Computed values

r2SCAN on HSE06 geometries run on BN (F-43m), B interstitial (B_i), charge +2, spin 1/2, about C3v symmetry, nucleus: N with 5 B at 1.48 to 1.71 Å, 1.48 Å from the atom with the most spin, mean of 3 alike (remark: this charge is never the stable one) finished: quadrupole coupling eQVzz/h of ¹⁴N = -1.12 MHz, net spin on the atom (in its Voronoi cell) = 0.040 electrons
r2SCAN + spin-orbit coupling run on In11Sr3 (Immm), crystal structure from r²SCAN, cell edges a, b, c in order of increasing length finished: ballistic conductance per area (across the (001) plane) = 0.339 ×10¹⁵ S/m², ballistic conductance per area (across the (100) plane) = 0.366 ×10¹⁵ S/m², ballistic conductance per area (across the (010) plane) = 0.301 ×10¹⁵ S/m², ballistic conductance per area (across the (110) plane) = 0.359 ×10¹⁵ S/m², ballistic conductance per area (across the (101) plane) = 0.361 ×10¹⁵ S/m², ballistic conductance per area (across the (011) plane) = 0.329 ×10¹⁵ S/m²
RPBE//rev-vdW-DF2 run on *MoO2(NH)Br2 → *MoO2Br2 + *NH on β-Mo2N(001) (Mo/N-terminated) finished: activation barrier from the adsorbed reactant = 1.26 eV
HSE06 on r2SCAN geometries run on amorphous form of In2O3, O atom (bonded to 4 In at 2.08 to 2.25 Å), defect-free quenched configuration #1 (remark: such values missed their lab check; a learned potential made the glass; the sign means little, as η is near 1) finished: quadrupole coupling C_Q of ¹⁷O = 1.39 MHz
DFT (r2SCAN) run on O_i defect in amorphous In-Zn oxide, cation ratio In:Zn = 1:1, charge -2, as an oxide ion, with O bonded to Zn at 1.95 Å, Zn at 2.01 Å, Zn at 2.05 Å, In at 2.11 Å (remark: a learned potential made the glass) finished: highest harmonic wavenumber of the defect's atoms, with the host held = 553 cm-1, Bader charge of that O = -1.28 e
DFT (PBEsol) run on amorphous SiO2 surface with 4.1 OH groups per nm², band of the antisymmetric deformation of CH3 bonded to C (mixed with the scissor of CH2 bonded to C and N; antisymmetric deformation of CH3 bonded to N; 7 modes per cell) at the reacting site before the step O-H* + O-Hf(NEtMe)3* → (O)2Hf(NEtMe)2* + HNEtMe (earlier: Hf(NEtMe)4 binds at O-H and loses NEtMe as HNEtMe), 1.5 nm² per periodic cell (remark: such values missed their lab check in r2SCAN+rVV10; one small patch, and a learned potential made the glass) finished: harmonic wavenumber (intensity-weighted mean) = 1413 cm-1
HSE06 on r2SCAN geometries run on amorphous indium gallium zinc oxide with an atomic ratio of In:Ga:Zn = 4:2:3, In atom (neighbours O at 2.05, 2.16, 2.16, 2.21 and 2.38 Å; nearest metal Zn at 3.19 Å; 2.38 Å from the defect) at an O vacancy (charge +2; the missing O was bonded to 3 In and 1 Ga; nearest metals In at 2.0 Å, In at 2.4 Å, In at 2.7 Å, Ga at 2.9 Å and In at 3.2 Å) (remark: such values missed their lab check, which had only other elements; a learned potential made the glass; the sign means little, as η is near 1) finished: quadrupole coupling C_Q of ¹¹⁵In = -295 MHz, field-gradient asymmetry η = 0.91
DFT (r2SCAN) run on wurtzite GaN (P63mc), Mg on Ga's site, in its lowest form at each charge (remark: unreliable, as a carrier is only weakly bound; not checked against measurements) finished: slope of the formation energy with tensile biaxial strain in the (001) plane (charge 0) = -32 meV/%, slope of the formation energy with tensile strain under uniaxial stress along [100] (charge 0, minimum over orientations) = -11 meV/%, slope of the formation energy with tensile strain under uniaxial stress along [100] (charge 0, maximum over orientations) = -11 meV/%
PBE0-D3(BJ)//ωB97X-D3(BJ) run on the gas-phase ion-pair formation e⁻ + PtO3 → PtO2⁺ + O⁻ + e⁻ (remark: not checked against measurements; the double hybrid and the other functionals disagree) finished: thermochemical threshold energy at 0 K = 12.62 eV
rev-vdW-DF2 run on Pd in place of one Ru atom in the top plane of the Ru(0001) surface (remark: this method missed its lab check on pure metals) finished: substitution energy (Pd taken from solid Pd, Ru returned to solid Ru) = -0.28 eV, segregation energy (from the like site 4.2 Å deep, negative if this site is favored) = -0.72 eV
RPBE//rev-vdW-DF2 run on reaction MoH2Cp2* + H* → MoH2(Cp)* + CpH* on Mo(321) (remark: only an estimate, as no saddle converged) finished: activation barrier from the separately adsorbed reactants = 1.90 eV
RPBE//r2SCAN+rVV10 run on SrF2 (bulk) (Fm-3m), etch reaction SrF2(s) + CH4(g) → SrF(CH3)(g) + HF(g) (remark: only r2SCAN+rVV10 has a lab check's verdict) finished: overall reaction energy per atom removed = 5.95 eV